With r2SCAN meta-GGA, we obtain for orthorhombic BeZnSe2 (space group Pna2_1) (at 600 K) a κL along a of 6.5 W/m·K, a LTC along the b-axis of 6.6 W/m·K and a κL along c of 7.5 W/m·K.